First-principles data

formula  space group  functional  result  measured
lithium aluminum oxide (LiAlO2)  No. 33  GGA-PBEsol  ΔHf -2.80 eV/atom  LiAlO2 (γ, P41212): formation enthalpy -1188.7 kJ/mol (298.15 K, solution calorimetry)
CuAu-ordered Ga0.5Al0.5N  -  HSE06@PBE  computed lowest direct band-gap energy E_dir 3.932 eV  -